Calculated properties

MgCu2-type HfMo₂, neutral V_Mo defect, cell size N_atoms = 24 by HSE06 hybrid DFT -> density of states within about 0.4 eV of the Fermi level 0.599 states/eV per atom
Zr₅N₅O₂ [C2/m, #12], neutral V_O defect, cell size N_atoms = 36 by HSE06 hybrid DFT -> density of states within about 0.4 eV of the Fermi level 0.109 states/eV per atom
BaSrCa₂Cu [P2/m, #10], K_Ba defect, substitution level 1/6 by DFT (PBEsol) -> density of states within about 0.4 eV of the Fermi level 0.999 states/eV per atom
Ti₃CrPt₁₂ [P4/mmm, #123] by r2SCAN meta-GGA -> density of states within about 0.4 eV of the Fermi level 0.561 states/eV per atom, spin polarisation near the Fermi level 29.39 %, largest spin moment on one atom 3.520 μB
Y₂VIr₃ [R-3m, #166], neutral Vac_Ir defect, cell size N_atoms = 24 by DFT (PBEsol) -> density of states within about 0.4 eV of the Fermi level 0.650 states/eV per atom
Hf₂ZrNb₂S₁₀ [P3m1, #156], Ta_Nb defect (site 1 of 2), substitution level 1/6 by rVV10 -> density of states within about 0.4 eV of the Fermi level 0.340 states/eV per atom
ScGe₂BiTe₅ [R3m, #160], Al_Ge defect (site 1 of 2), 12.5% Al-doped by MS-PBEl -> density of states within about 0.4 eV of the Fermi level 0.334 states/eV per atom
AlB2-type TiB₂ [P6/mmm, #191] by r2SCAN meta-GGA -> density of states within about 0.4 eV of the Fermi level 0.135 states/eV per atom
MnFe₂Ge₃ [Cmmm, #65], Al_Ge defect (site 2 of 2), substitution level 1/18 by DFT-LDA -> density of states within about 0.4 eV of the Fermi level 0.691 states/eV per atom, spin polarisation near the Fermi level -32.74 %, net spin moment of the cell 30.71 μB, largest spin moment on one atom 2.369 μB
UWB4 [Cmmm] by r2SCAN meta-GGA -> density of states within about 0.4 eV of the Fermi level 0.476 states/eV per atom, spin polarisation near the Fermi level 27.58 %
HfW₄O₁₂ [I4/mmm, #139], Mo_W defect, substitution level 1/16 by rev-vdW-DF2 -> density of states within about 0.4 eV of the Fermi level 0.291 states/eV per atom
AgCuSbS₄ [Imma, #74] by r²SCAN+D3(BJ) -> density of states within about 0.4 eV of the Fermi level 0.371 states/eV per atom
NiAs-type PtSn [P63/mmc], Lu substituting for Pt, 1 in 16 by HISS -> density of states within about 0.4 eV of the Fermi level 0.321 states/eV per atom
tetragonal SrCuO₂ by AM05 -> density of states within about 0.4 eV of the Fermi level 0.265 states/eV per atom
SrHf3As4 [P63/mmc], neutral As vacancy (next to 3 Hf and 3 Sr), 48-atom cell by rev-vdW-DF2 -> density of states within about 0.4 eV of the Fermi level 0.375 states/eV per atom
Ca₂Au₃Bi [P6/mmm, #191], Mg_Ca defect (next to 8 Au, 4 Bi and 2 Ca), 12.5% Mg-doped by r2SCAN meta-GGA (remark: doubtful) -> density of states within about 0.4 eV of the Fermi level 0.333 states/eV per atom
Hf₃NbAl₈ [Cm, #8] by DFT (PBEsol) -> density of states within about 0.4 eV of the Fermi level 0.420 states/eV per atom
Pd₈Zn₂P [P4/mmm, #123] by HSE12 -> density of states within about 0.4 eV of the Fermi level 0.342 states/eV per atom
L1₂-ordered Pt₃Ag, Si_Ag defect, substitution level 1/8 by HSE06 hybrid DFT -> density of states within about 0.4 eV of the Fermi level 0.633 states/eV per atom
Au₃In₄Sb₂ [P3m1, #156], neutral V_Sb defect (10-fold site), cell size N_atoms = 36 by r²SCAN+D4 -> density of states within about 0.4 eV of the Fermi level 0.351 states/eV per atom
Ba₂MgAl₃Ge₄ [P-4m2, #115], neutral V_Ge defect (site 3 of 3), cell size N_atoms = 30 by HSE06 hybrid DFT -> density of states within about 0.4 eV of the Fermi level 0.268 states/eV per atom
Y₂RuFeSi₂ [P-4m2, #115], Ga_Si defect, substitution level 1/8 by HSE06 hybrid DFT -> density of states within about 0.4 eV of the Fermi level 0.477 states/eV per atom
Pt₂B [Fddd, #70], neutral Hᵢ defect, cell size N_atoms = 24 by rev-vdW-DF2 -> density of states within about 0.4 eV of the Fermi level 0.277 states/eV per atom
Ba3Fe2AlO9 [P-3m1], Sr substituting for Ba (site 2 of 2), 1 in 9 by HSE06 hybrid DFT -> density of states within about 0.4 eV of the Fermi level 0.104 states/eV per atom, spin polarisation near the Fermi level 66.83 %, net spin moment of the cell 21 μB, largest spin moment on one atom 3.965 μB